Calculated properties

PtGa$_2$SiS$_6$ in P-1 / HSE06+D3 / total magnetic moment per atom: 0.00 μB/atom
Al2WO6 in P42/mnm / r²SCAN / mass density: 6.40 g/cm^3 / decomposition energy (negative if stable): 13 meV/atom / cohesive energy: 6.43 eV/atom
Cu$_3$Be$_2$O$_5$ in P4$_2$/mmc / r2SCAN+U / mass density: 5.26 g/cm^3 / decomposition energy (negative if stable): 30 meV/atom
PdSi6 in Cmcm / r²SCAN / total magnetic moment per atom: 0.00 μB/atom